Computed values

Calculations on tetragonal TaNb2Cd2 (I4/mmm, no. 139) with MS-PBEl (remark: doubtful: it includes the strain energy of another functional's geometry) yield a Ta3Cd2–Nb3Cd2 mixing energy (I4/mmm endmembers as reference) of -6.015 meV per atom.